1. a CuInP2S6-type monolayer of CuInP2Se6, at -2% biaxial strain, in a form with no polar shift, on the polar form's lattice: r²SCAN+rVV10 (remark: not checked against measurements) E − E_polar 47.02 meV per 10-atom cell
2. CuInP2S6-type monolayer of AgBiP2S6, antipolar phase with polarization reversed in every other row of cells, on the polar lattice: LDA (remark: not checked against measurements) E − E_polar 12.6 meV per 10-atom cell
3. a CuInP2S6-type monolayer of CuGaP2S6, in a form with no polar shift, on the polar form's lattice: r²SCAN+rVV10 (remark: not checked against measurements) E − E_polar 217.36 meV per 10-atom cell